{"compound": "*CHOH → *HCO + *H over Ru(10-15)", "method": "optB88-vdW//rev-vdW-DF2", "remark": "the same calculation in rev-vdW-DF2 missed its lab check", "forward activation barrier from the adsorbed reactant [eV]": 0.67}